DFT (r2SCAN) gives Co3Nb2Ni3 (space group Pmmm) a bulk modulus of 223 GPa. r²SCAN+U predicts that AlIrNiO6 (space group P-31c) has a DOS(E_F) of 0.31 per eV per atom. DFT (r2SCAN) predicts that PtRu5V6 (space group Cmmm) has a partial DOS of V 3d states at E_F per eV and V atom of 1.23, a partial DOS of Ru 4d states at E_F per eV and Ru atom of 0.65 and a partial DOS of Pt 5d states at E_F per eV and Pt atom of 0.39. r²SCAN+rVV10 predicts that AgBa8Bi5 (space group I-4) has an effective hole mass parallel to the ab plane of 1.1 mₑ and a hole effective mass along the c axis of 1.9 mₑ. DFT (r2SCAN) predicts that HoNi4P2 (space group P4_2/mnm) has a DOS(E_F) of 0.70 per eV per atom. DFT (r2SCAN) predicts that hexagonal Mg2Ni has a nickel 3d occupation number per atom of 9.1 and an E_F-referenced center of mass of the occupied Ni 3d partial DOS of -1.54 eV. DFT (r2SCAN) gives monoclinic CaO5Si2 a formation energy relative to the convex hull of 61 meV per atom, a cohesive energy E_c of 6.32 eV per atom and a volumetric mass density of 3.64 g/cc. DFT (r2SCAN) gives CaIn2S4 (space group P4122) an E(VB) − E(VB−1) of 0.00 eV. DFT (r2SCAN) predicts that CaMg15In4 (space group P4/mmm) has an Im ε_inter at ħω = 0.5 eV of 165, an Im ε_inter at ħω = 0.75 eV of 84, an Im ε_inter at ħω = 1 eV of 51, an Im ε_inter at ħω = 1.25 eV of 45, an Im ε_inter at ħω = 1.5 eV of 36 and an Im ε_inter at ħω = 2 eV of 15. r²SCAN shifted to the HSE06 gap predicts that Ge6N8Ra (space group Imm2) has a refractive index along the a axis at 589 nm of 2.23, a n_b(589 nm) of 2.30 and a refractive index along the c axis at 589 nm of 2.24. DFT (r2SCAN) gives Pd2Sc4Zn5 (space group P2/m) an electric field gradient V_zz at Pd of 10.4 ×10²¹ V/m², an EFG asymmetry (Pd) of 0.34, a magnitude of e²qQ/h at the Pd site of 167 MHz and a maximum palladium nuclear quadrupole resonance (NQR) frequency of 49.0 MHz. DFT (r2SCAN) gives Al3PdZr2 (space group R-3m) a mean Zr Bader volume of 16.7 Å^3, a mean Pd Bader volume of 26.4 Å^3 and a mean Al Bader volume of 14.8 Å^3. DFT (r2SCAN) gives Ca3Ga8Pt3 (space group Immm) a mean Ca Bader volume of 13.4 Å^3, a mean Pt Bader volume of 23.9 Å^3 and a mean Ga Bader volume of 18.7 Å^3. DFT (r2SCAN) gives CaSiSr (space group F-43m) an E(VB) − E(VB−1) of 0.00 eV. DFT (r2SCAN) gives Ag3IrO4 (space group P4122) an effective hole mass parallel to the ab plane of 30 mₑ and a hole effective mass along the c axis of 2.6 mₑ. DFT (r2SCAN) predicts that ordered Sc2Se2.5S0.5 (space group C2/m) has an optical dielectric constant (real part, 633 nm) of 15 and an ε_2 at 633 nm of 1.1. r²SCAN+U shifted to the HSE06 gap gives MgO24P6Sb2V4 (space group C2) a n_b(589 nm) of 1.84, a real part of the refractive index at 589 nm with the electric field 11° off the a axis of 1.86 and an index of refraction at 589 nm for light polarized 44° from the c-axis of 2.28. DFT (r2SCAN) gives As3InLa2Ni4 (space group P-4m2) an E_F-referenced center of mass of the occupied As 4p partial DOS of -4.00 eV. DFT (r2SCAN) predicts that ordered Zr0.5Ti0.5Au2 (space group P4/mmm) has a CIELAB lightness L* of 76, a CIE 1976 a* coordinate of -3, a yellowness (b*) of 6 and a colour coordinate C* (CIELAB) of 6. DFT (r2SCAN) gives AsCdOPr (space group P4/nmm) an arsenic 4p occupation number per atom of 4.4, an As 4p-band center vs. VBM (occupied states) of -2.26 eV, an oxygen 2p occupation number per atom of 4.8 and an O 2p-band center vs. VBM (occupied states) of -3.75 eV. r²SCAN+rVV10 predicts that Ca2ScHfBi4 (space group P2/m) has a Fermi-level density of states g(E_F) in the presence of SOC of 0.24 per eV per atom. r²SCAN+U shifted to the HSE06 gap gives K2MnV2O7 (space group P-421m) a direct optical absorption onset E_onset at 1 μm⁻¹ of 3.48 eV, a computed absorption onset energy minus bandgap of 0.01 eV, a direct optical absorption onset E_onset at 10 μm⁻¹ of 4.23 eV, a direct absorption coefficient at 589 nm of 0.00 per μm and a photovoltaic efficiency limit of a 0.5 μm film from direct optical transitions of 1.3 %. DFT (r2SCAN) predicts that the 99Ru Mössbauer resonance in AlB2Ru2 (space group I4/mmm) has a Ru isomer shift δ (vs. Ru metal) of -0.16 mm/s, a Ru Mössbauer quadrupole coupling constant e²qQ of -0.63 mm/s, an electric field gradient V_zz at Ru of -8.13 ×10²¹ V/m² and an EFG asymmetry (Ru) of 0.00. r²SCAN shifted to the HSE06 gap predicts that lithium thioantimonate(III) (space group Pna2_1) has a direct optical absorption onset E_onset at 1 μm⁻¹ of 3.28 eV, a computed absorption onset energy minus bandgap of 0.15 eV, a direct optical absorption onset E_onset at 10 μm⁻¹ of 3.43 eV, a direct absorption coefficient at 589 nm of 0.00 per μm and a photovoltaic efficiency limit of a 0.5 μm film from direct optical transitions of 2.3 %.